DFT results

We ran TM on Al₂CO (P4̄m2, tetragonal) (biaxially strained by -2% in the (001) plane) and found that its cell volume per atom is 10.9 Å³ per atom. We ran PET-MAD-S 1.6 (machine-learned potential) on Cu₂Ga₂TeS₃ (C2, monoclinic) and found that its bulk modulus K is 70 GPa. When α-LiFeO2-type LiInO₂ is calculated with LDA, the calculated lowest direct bandgap is 2.532 eV. When Sc2MgSe4 (R3m) is calculated with r2SCAN+D3(BJ)-ATM, the lowest zone-center optical phonon frequency (negative if imaginary) is 47.10 1/cm, the relative permittivity εr (electronic contribution, averaged over directions) is 6.535 and the polarization-averaged long-wavelength refractive index is 2.556. We ran GGA-PBEsol on hafnium zirconium nitride (HfZr₅N₆) (P4/mmm, tetragonal) and found that its C33 is 591.4 GPa, its C44 is 127.5 GPa, its VRH Poisson's ratio is 0.248, its vL (polycrystal) is 7.614 km/s, its shear sound speed (polycrystalline) is 4.405 km/s and its Debye temperature (elastic) is 640.8 K. When In5GaAs2P2Sb2 (C2) is calculated with GGA-PBEsol, the vL (polycrystal) is 4.080 km/s, the shear sound speed (polycrystalline) is 2.195 km/s and the Debye temperature (elastic) is 239.7 K. When intermetallic Sr₂CuGa₃ (P6̄m2, hexagonal) is calculated with SevenNet-0 (machine-learned potential), the cell volume per atom is 25.4 Å³ per atom. When N (P1̄, triclinic) is calculated with r2SCAN+D3(BJ) (remark: doubtful), the first-shell N bond distance (max.) is 1.093 Å.